Computed values

crystal; symmetry; method; remark; alloy formation enthalpy from the P-62m parent compounds YNiIn and LuNiIn [meV per atom]
Y₂LuNi₃In₃; Amm2; optPBE-vdW; doubtful: it includes the strain energy of another functional's geometry; 0.955